Calculated properties

Q: What does rev-vdW-DF2//r2SCAN+rVV10 give for hexafluoroacetylacetone (enol) adsorbed on α-cristobalite SiO2(101) with 2.4 OSiMe3 and 2.4 OH per nm² (coverage 0.61 per nm², intact) (remark: not checked against measurements; distant slab atoms move, so it may depend on the cell's size; one of several forms of this termination; at best metastable, as a reacted form is lower in r2SCAN+rVV10)?
A: The E$_{ad}$ (negative values indicate attraction to the surface) is -0.52 eV.

Q: What does rev-vdW-DF2//r2SCAN+rVV10 give for Pt(MeCp)Me3 adsorbed on bare amorphous InGaZnO4 (coverage 0.86 per nm², intact) (remark: not checked against measurements; one small patch, and a learned potential made the glass)?
A: The E$_{ad}$ (negative values indicate attraction to the surface) is -1.21 eV.

Q: What does rev-vdW-DF2//r2SCAN+rVV10 give for HCl* on hexagonal La$_2$O$_3$(0001) hydroxylated to 10.0 OH per nm² (coverage 0.83 per nm², intact) (remark: not checked against measurements; one of several forms of this termination; the surface is metastable, as it has a lower form; at best metastable, as a reacted form is lower in r2SCAN+rVV10)?
A: The E$_{ad}$ (negative values indicate attraction to the surface) is -0.16 eV.

Q: What does r2SCAN+rVV10 give for N$_2$H$_4$ adsorbed on Ir(111)-(2×2)-O with 0.25 ML O in fcc hollows (coverage 0.98 per nm², intact) (remark: not checked against measurements)?
A: The E$_{ad}$ (negative values indicate attraction to the surface) is -2.03 eV.